First-principles data

## ZrTiH2 (Pm), +1.5% biaxial strain in the (001) plane
PBEsol results
average DOS within approximately ±0.4 eV of the Fermi level: 0.655 states/eV per atom

## K₂BiSbO₆ (R3, rhombohedral), biaxially strained by -1.5% in the (10-10) plane
PBEsol results
total energy per atom referenced to zero strain: 2.396 meV atom⁻¹
mean in-plane stress σ_∥ (positive = tensile): -1.573 GPa

## ordered Nb₀.₅Ta₀.₅C (P4/mmm, tetragonal)
PBEsol results
average DOS within approximately ±0.2 eV of the Fermi level: 0.330 states/eV per atom
average electron speed at the Fermi level: 8.658 10⁵ m/s
modulus of rigidity (Hill average): 209.2 GPa
E_VRH: 519.0 GPa
stiffness matrix element C11: 593.7 GPa
stiffness matrix element C12: 253.0 GPa

## Ge13Sn3 (Cm)
PBE results
mean atomic volume: 26.2 Å^3/atom